Within ωB97M-V/C-PCM//B3LYP-D4, the aqueous cleavage of the Ge-O bond of Ge(OH)2F-OSiH3 (a cluster model of SiGe's oxide) by HF2⁻ (3 further explicit waters, etchant at 1 mol/L, an alternative to the lowest path found, associative path) (remark: this method missed its lab check) is found to have a Gibbs free energy barrier at 25 °C (largest rise from the reactants or any preceding minimum) of 37.1 kJ mol⁻¹. Within r2SCAN+rVV10, H$_2$S adsorbate on the (010) face of fluorinated β-Ga$_2$O$_3$, 2.9 terminal F/nm² and 8.7 bridging F/nm² (coverage 0.73 per nm², intact) (remark: the surface is metastable, as it has a lower form) is found to have a net QTAIM charge of the adsorbate of 0.26 e and a vacuum-level change caused by the adsorbate of -0.50 eV. Within r2SCAN, the point defect F$_{\mathrm{C}}$ in carbon (space group Fd-3m, No. 227) (net spin 1 μB at charge 0 and 2 μB at charge -1) (remark: may be a broken-symmetry spin state; this method missed its lab check) is found to have a (0/-1) level relative to the valence band maximum of 2.96 eV and a (0/-1) level's depth below the conduction band minimum of 1.40 eV. wurtzite GaN with La on 8.33% of the cation sites ((0001) film at +2% biaxial strain, one quasi-random Ga44La4N48 cell) was studied in r2SCAN (remark: not checked against measurements), where its longitudinal acoustic velocity along c (open circuit) equals 7.29 km s⁻¹. Within r2SCAN+rVV10, a wurtzite-phase Ga$_{0.67}$Sc$_{0.33}$N(0001) layer between two aluminum (111) contacts held at the same potential (8 cation planes thick, ordered alloy with zigzag chains of the rarer cation, fcc Al strained to fit the film, single domain, at the interface that the polarization points away from) (remark: not checked against measurements; an electrode reconstructed; an interface reacted) is found to have an areal density of N(film)–Al(electrode) contacts of 35.2 per nm², a shortest N(film)–Al(electrode) distance of 1.79 Å, a ⟨d⟩ of N(film)–Al(electrode) contacts of 1.86 Å, an areal density of Ga(film)–Al(electrode) contacts of 10.6 per nm², a shortest Ga(film)–Al(electrode) distance of 2.51 Å and a ⟨d⟩ of Ga(film)–Al(electrode) contacts of 2.69 Å. Within DD-r2SCAN, the point defect Ru$_{\mathrm{Al}}$ in corundum (aluminium oxide) (net spin 0 μB at charge -1 and 1 μB at charge -2) (remark: one charge is never the lowest (negative U); such values missed their lab check) is found to have an emission FWHM at 0 K for hole capture in charge state -2 of 0.82 eV. An O atom (bonded to 2 In and 1 Ga at 1.88 to 2.12 Å) in amorphous In-Ga mixed oxide with a molar In-to-Ga ratio of 1:1 (defect-free, quenched sample 1) was studied in r2SCAN (remark: such values missed their lab check; a learned potential made the glass), where its ¹⁷O quadrupolar coupling constant C_Q equals 5.92 MHz and its electric-field-gradient (EFG) asymmetry η equals 0.39. The band of the symmetric Ge-Si stretch of SiH2 bonded to two Ge (one mode per cell) at the reacting site after the step SiH2(g) → SiH2* (at neighbouring atoms of two dimers in one row (bare Ge and bare Ge)) on clean Si(001)-2×1 (2.4 nm² cell) was studied in rev-vdW-DF2 (remark: the product may have lower forms; less sure, as it couples to atoms that were held), where its harmonic vibrational wavenumber ν̃ equals 297 cm^-1.